{"compound": "CuAu-ordered GaAs0.5Sb0.5", "space_group": "P-4m2, tetragonal", "system": "+2% equibiaxial strain in (001)", "method": "PBE+D3(BJ)", "strain energy [meV per atom]": 6.426, "half-trace of the in-plane stress tensor (compression negative) [GPa]": 1.677}
{"compound": "WTiO5", "space_group": "Amm2, orthorhombic", "system": "+1.6% uniaxial deformation along [010]", "method": "MACE-MPA-0 (machine-learned potential)", "cell volume per atom [Å³/atom]": 13.7}